At the PBEsol level, Sc2AlN3 [I4/mmm] shows an enthalpy of formation of -1.74 eV/atom.
At the PBEsol level, GaVC2 [P3m1] shows a volume of 11.5 A^3/atom.